DFT results

bixbyite yttrium(III) oxide, Fe on the Y site (Fe_Y), charge +1, spin 2, on the Y site with 6 O at a mean 2.28 Å, about Ci symmetry, nucleus: Y with 6 O at 2.23 to 2.43 Å, 3.47 Å from the atom with the most spin, mean of 2 alike by r²SCAN on HSE06 geometries (remark: hardly checked against measurements for such a metal; the isotropic part lacks core polarization) -> ⁸⁹Y isotropic hyperfine coupling constant -1.11 MHz, anisotropic ⁸⁹Y hyperfine parameter b (A∥ = a + 2b) -0.19 MHz